First-principles data

At the r2SCAN+rVV10 level, orthorhombic SrTa2O6(100) with a cubic Ag(111) overlayer shows a d_min (film–substrate) of 2.41 angstrom and a dipole-induced potential shift at the interface of 1.11 eV. According to r2SCAN+rVV10, Im-3m Fe(111) on Fm-3m Rb2SnCl6(111) has a d_min (film–substrate) of 2.39 angstrom and a dipole-induced potential shift at the interface of 0.245 eV. According to r2SCAN+rVV10, InSe(0001) (P6_3/mmc) with a cubic PtIn2(111) overlayer has a d_min (film–substrate) of 3.01 angstrom and a dipole-induced potential shift at the interface of -0.145 eV. According to r2SCAN+rVV10, cubic Si(111) with a trigonal HfSe2(0001) overlayer has a d_min (film–substrate) of 2.40 angstrom.